| Formula | Symmetry | Theory | Calculated min. direct gap [eV] | Calculated band gap in the presence of spin-orbit coupling [eV] |
|---|---|---|---|---|
| AlCdSbTe | #160 | DFT-HSE06 | 1.68 | 1.42 |